Calculated properties

| crystal | system | method | remark | enthalpy at 298 K relative to the separated reactants [kJ/mol] |
|---|---|---|---|---|
| precursor complex in the gas-phase ligand metathesis of HfH<sub>3</sub>(CH<sub>3</sub>O) with AlH<sub>3</sub> giving HfH<sub>4</sub> and AlH<sub>2</sub>(CH<sub>3</sub>O) | singlet state | PBE0-D3(BJ)//ωB97X-D3(BJ) | not checked against measurements | -174.9 |
| prereaction complex for gas-phase formation of Al(CH<sub>3</sub>S)(CH<sub>3</sub>)<sub>2</sub> and H<sub>2</sub> from AlH(CH<sub>3</sub>)<sub>2</sub> and CH<sub>3</sub>SH by protonolysis | singlet state | r²SCAN-D4//ωB97X-D3(BJ) | not checked against measurements | -66.4 |
| precursor complex in the gas-phase ligand metathesis of IrH(CO)<sub>4</sub> with Zn(C<sub>2</sub>H<sub>5</sub>)<sub>2</sub> giving Ir(C<sub>2</sub>H<sub>5</sub>)(CO)<sub>4</sub> and ZnH(C<sub>2</sub>H<sub>5</sub>) | singlet state | r²SCAN-D4//ωB97X-D3(BJ) | not checked against measurements | -15.6 |
| reactant complex of the gas-phase ligand exchange SiH3N(CH3)2 + In(CH3)3 → SiH2(CH3)(N(CH3)2) + InH(CH3)2 | singlet state | PW6B95-D3(BJ)//ωB97X-D3(BJ) | not checked against measurements | -54.5 |